Simulation summary

Q: What does rev-vdW-DF2 give for the elementary step SiH3OC(CH3)(CHC(CH3)(O))(ads) → acac(ads) + SiH3(ads) on the Rh(111) surface (acac: acetylacetonate) (remark: this method missed its lab check; the barrier may be far too high, as the path may not begin at the reactant's lowest pose; it probably has a faster way to split; no saddle was found on the path; a reactant or product has no intact minimum; further bonds break past the saddle)?
A: The maximum energy along the proposed reaction path, relative to the gas-phase reactant is -0.90 eV.

Q: What does RPBE//rev-vdW-DF2 give for SiH3OH* → SiH2OH* + H* on Ru(10-11) (remark: it probably has a faster way to split; no saddle, as the path falls straight to the products; a reactant or product has no intact minimum; further bonds break past the saddle)?
A: The maximum energy along the proposed reaction path, relative to the gas-phase reactant is -1.78 eV.